Computed values

The reaction [C4H9S]* + MoO2Cl2 → Cl* + [C4H9S]MoO2Cl at a full inhibitor layer of butanethiol (bound by BuSH + OH* → C4H9S* + H2O; 3.1 per nm²), less one molecule per cell, on amorphous Ta2O5 with 4.7 OH per nm² (1.27 nm² cell) was studied in r2SCAN+rVV10 (remark: one patch of a glass that a learned potential made; the slab has a lower form), where its Bader charge of the reacting Ta atom at the transition state equals 2.84 e, its Bader charge of the reacting S atom at the transition state equals -0.52 e, its Bader charge of the reacting Mo atom at the transition state equals 2.45 e and its Bader charge of the reacting Cl atom at the transition state equals -0.58 e.